Computed values

Task: estimate the LDA result for HfO2 (P42/mnm) (on the lattice of NbO2).
Answer: calculated Eg (direct) 3.185 eV
In experiments on unstrained HfO2 (phase not stated), the smallest direct gap is 5.9 eV.